Calculated properties

Task: estimate the r²SCAN + spin-orbit coupling result for Zr6MnTe2 in P-62m.
Answer: MAE density -0.24 MJ/m³ and magnetic anisotropy energy (MAE) -0.29 meV per magnetic atom

Q: What does r²SCAN + spin-orbit coupling give for monoclinic Ba2Fe2Si2C in C2/m?
A: The MAE density is 0.16 MJ/m³ and the magnetic anisotropy energy (MAE) is 0.075 meV per magnetic atom.

Q: What does DFT (r2SCAN) give for rhombohedral CsReF6 in R-3?
A: The single-axis rms displacement u_rms (Cs, 0 K) is 0.052 Å, the single-axis rms displacement u_rms (Re, 0 K) is 0.041 Å and the single-axis rms displacement u_rms (F, 0 K) is 0.081 Å.

Q: What does r²SCAN+rVV10 give for monoclinic Cs6Au2OCl2 in C2/m?
A: The main component V_zz of the EFG tensor at Au is -2.50 ×10²¹ V/m², the quadrupole asymmetry parameter for gold is 0.64, the magnitude of C_Q(Au) is 33.0 MHz and the position of the highest-frequency peak in the gold NQR spectrum is 17.6 MHz.

Task: estimate the DFT (r2SCAN) result for amorphous Nb0.7B0.3O2.2 on GaN (remark: a learned potential made the glass).
Answer: gate dielectric density 3.275 g/cm3 and electronic dielectric constant of the gate insulator 3.493

Task: estimate the r²SCAN with HSE06 band edges result for a Ca interstitial in orthorhombic ordered Ba0.5Ca0.5O in Pnma (in the growth limit that most favours this defect) (remark: further charges may be stable).
Answer: defect formation energy at mid-gap 1.87 eV

Q: What does DFT (r2SCAN) give for the Mössbauer hyperfine parameters of 197Au in monoclinic Sr3Au2In4 in C2/m?
A: The electric quadrupole splitting at the gold nucleus is 4.07 mm/s, the main component V_zz of the EFG tensor at Au is 38.3 ×10²¹ V/m² and the quadrupole asymmetry parameter for gold is 0.09.

Task: estimate the HSE06 + spin-orbit coupling result for hole transport in 2H-Ge.
Answer: S at carrier concentration 1e+18 cm⁻³ and T = 900 K -145 uV/K, S at carrier concentration 1e+19 cm⁻³ and T = 900 K 181 uV/K and S at carrier concentration 1e+20 cm⁻³ and T = 900 K 165 uV/K

Task: estimate the HSE06 + spin-orbit coupling result for rhombohedral GaGeS in R-3m.
Answer: intrinsic carrier density at room temperature 1.4e+13 cm^-3

Q: What does DFT (r2SCAN) give for TiVMn in Imma?
A: The avg. spin mag. moment per V (own + induced) is 0.76 Bohr magnetons and the avg. spin mag. moment per Mn (own + induced) is 2.27 Bohr magnetons.

Q: What does hybrid DFT (HSE06) give for Nb on Sc's site in Sc11Nb3O24 in P1 (site 1a at 0.18 0.36 0.88) (remark: further charges may be stable)?
A: The donor level (+1/0) below E_c is 0.87 eV.

Q: What does r²SCAN + spin-orbit coupling give for trigonal Ti3Fe8Pt in P3m1?
A: The MAE density is -1.88 MJ/m³ and the magnetic anisotropy energy (MAE) is -0.23 meV per magnetic atom.

Q: What does r²SCAN+rVV10 give for orthorhombic Y4MgS2 in Cmcm?
A: The magnitude of C_Q(S) is 1.64 MHz and the position of the highest-frequency peak in the sulfur NQR spectrum is 0.884 MHz.

Q: What does DFT (r2SCAN) give for the 193Ir Mössbauer spectrum of Y4IrAg in F-43m?
A: The electric quadrupole splitting at the iridium nucleus is 3.88 mm/s, the main component V_zz of the EFG tensor at Ir is 25.2 ×10²¹ V/m² and the quadrupole asymmetry parameter for iridium is 0.00.

Task: estimate the r²SCAN+rVV10 result for monoclinic Cu2HgSnTe2Se2 in C2.
Answer: RMS atomic displacement (Cu, a axis, 298 K) 0.145 Å, rms displacement of Cu along the b axis at 298 K 0.140 Å, rms thermal displacement of Cu atoms parallel to c at 298 K 0.139 Å, RMS atomic displacement (Hg, a axis, 298 K) 0.145 Å, rms displacement of Hg along the b axis at 298 K 0.159 Å and rms thermal displacement of Hg atoms parallel to c at 298 K 0.162 Å

Q: What does r²SCAN with HSE06 band edges give for a Ba-on-Au antisite in tetragonal BaSr4Au2O8 in I4/mmm (in the growth limit that most favours this defect) (remark: further charges may be stable)?
A: The defect formation energy at mid-gap is 3.74 eV.

Task: estimate the hybrid DFT (HSE06) result for a Br substitutional on S in orthorhombic CoAsS in Pmn21 (remark: further charges may be stable).
Answer: donor level (+1/0) above E_v 0.50 eV and donor level (+1/0) below E_c 0.32 eV

Task: estimate the DFT (r2SCAN) result for La2Mg4CuAu in Amm2.
Answer: magnitude of C_Q(Au) 427 MHz and position of the highest-frequency peak in the gold NQR spectrum 213 MHz

Task: estimate the DFT (r2SCAN) result for a VN contact on AlN(000-1).
Answer: interfacial energy 2.14 J m-2

Q: What does r²SCAN with HSE06 band edges give for a Cr substitutional on Sn in LiNbO3-type ZnSnO3 in R3c (in the growth limit that most favours this defect)?
A: The defect formation energy at mid-gap is 1.20 eV.

Task: estimate the r²SCAN+rVV10 result for monoclinic ZnInGaTe2Se2 in C2.
Answer: RMS atomic displacement (Se, a axis, 298 K) 0.105 Å, rms displacement of Se along the b axis at 298 K 0.111 Å and rms thermal displacement of Se atoms parallel to c at 298 K 0.112 Å

Q: What does HSE06 + spin-orbit coupling give for electron transport in orthorhombic LiSrBi in Pnma?
A: The max. power factor/τ (T = 300 K) is 11 ×10¹⁰ W/(m K² s), the max. power factor/τ (T = 600 K) is 32 ×10¹⁰ W/(m K² s) and the max. power factor/τ (T = 900 K) is 54 ×10¹⁰ W/(m K² s).

Q: What does DFT (r2SCAN) give for tetragonal Ca2Pd3GaGe4 in P-4m2?
A: The Pugh's ductility index (B/G) is 5.35, the transverse sound velocity is 1.60 km s⁻¹, the Debye velocity is 1.82 km s⁻¹ and the Debye temperature is 203 K.

Task: estimate the HSE06 + spin-orbit coupling result for rhombohedral CdIn4P4S in R3m.
Answer: intrinsic carrier density at 600 K 4.9e+13 cm^-3

Q: What does r²SCAN + spin-orbit coupling give for hole transport in hexagonal BaSb in P-62m (remark: The undoped crystal's own electrons and holes change the coefficient by 10 μV/K or more up to 10¹⁹ per cm³ at 600 K and up to 10²⁰ at 900 K, and the second set's often at heavier doping and lower temperature too. Those values, of which some even have their sign reversed, hang on the gap, and on giving electrons and holes the same relaxation time. r2SCAN usually makes a gap too narrow. HSE06 gives these bands a gap of 0.50 eV)?
A: The S at carrier concentration 1e+21 cm⁻³ and T = 300 K is 22 uV/K.

Task: estimate the DFT (r2SCAN) result for tetragonal La4PdCu in P4/mcc.
Answer: main component V_zz of the EFG tensor at Cu 0.18 ×10²¹ V/m², magnitude of C_Q(Cu) 0.981 MHz and position of the highest-frequency peak in the copper NQR spectrum 0.490 MHz

Task: estimate the hybrid DFT (HSE06) result for Hg on Rh's site in HgRh2Se4 in Fd-3m.
Answer: acceptor level (0/-1) above E_v 0.39 eV and acceptor level (0/-1) below E_c 0.56 eV

Q: What does DFT (r2SCAN) give for rhombohedral Ir3S8 in R-3?
A: The main component V_zz of the EFG tensor at Ir is -3.95 ×10²¹ V/m², the quadrupole asymmetry parameter for iridium is 0.82, the magnitude of C_Q(Ir) is 78.0 MHz and the position of the highest-frequency peak in the iridium NQR spectrum is 43.1 MHz.

Q: What does DFT (r2SCAN) give for hexagonal VCo7 in P-6m2?
A: The 12 component of the elastic stiffness tensor in Voigt notation is 176 GPa and the 44 component of the elastic stiffness tensor in Voigt notation is 95.0 GPa.

Q: What does DFT (r2SCAN) give for monoclinic Fe2Pt8Ag in C2/m?
A: The quadrupole asymmetry parameter for silver is 0.18.

Q: What does DFT (r2SCAN) give for the Mössbauer hyperfine parameters of 197Au in hexagonal TiAuSn in P63mc?
A: The electric quadrupole splitting at the gold nucleus is 0.64 mm/s, the main component V_zz of the EFG tensor at Au is 6.01 ×10²¹ V/m² and the quadrupole asymmetry parameter for gold is 0.25.

Q: What does hybrid DFT (HSE06) give for a complex of a F substitutional on O and a P substitutional on Ge in alpha-quartz GeO2 in P3121 (remark: F_O–P_Ge(0) has rearranged away from the named sites; shallow levels aren't counted)?
A: The min. stable charge state is 0 e.